Computed values

At the SevenNet-0 (machine-learned potential) level, an orthorhombic ordered W$_{0.25}$Mo$_{0.75}$(010) slab (space group Cmmm) (8.9 Å thick film) shows a surface energy σ of 2.70 J/m².